Computed values

| Compound | Case | Functional | Remark | Result |
|---|---|---|---|---|
| OH-terminated SiO2(101) (α-cristobalite, single silanols, 4.9 OH nm⁻²) | etch step (*O)2TiF2 + H2O(g) → (*O)TiF2(OH) + *OH (H2O breaking the Ti-O back bond; once the site has reacted with 1 HF; Ti in place of the reacting Si atom; the site also has a dative bond to *OH), 1.63 nm² surface cell | transition-state theory on HSE06-D3(BJ)//r²SCAN+rVV10 with a ωB97M-V cluster correction | r2SCAN+rVV10 missed its lab check on barriers | log10 of the reaction rate per free site in s⁻¹ from the gas phase at 1 Torr and 25 °C -3.9; log10 of the reaction rate per free site in s⁻¹ from the gas phase at 1 Torr and 250 °C -1.5; log10 of the reaction rate per free site in s⁻¹ from the gas phase at 1 Torr and 600 °C -0.1; log10(k/s⁻¹) for barrier crossing from the adsorbed state at 25 °C -3.4; log10(k/s⁻¹) for barrier crossing from the adsorbed state at 250 °C 3.3; log10(k/s⁻¹) for barrier crossing from the adsorbed state at 600 °C 6.9 |
| melt-quenched amorphous InGaZnO4 (quench rate 3 K/ps) | Zn atom (bonded to 4 O; to 5 O without the defect; 2.53 Å from the defect) at an O vacancy (charge +2; the missing O was bonded to 1 In, 1 Ga and 2 Zn; nearest metals Ga at 1.9 Å, In at 2.1 Å, Zn at 2.5 Å, Zn at 2.5 Å and In at 3.7 Å) | HSE06 on r²SCAN geometries | such values missed their lab check; a learned potential made the glass | ⁶⁷Zn quadrupolar coupling constant C_Q 16.5 MHz |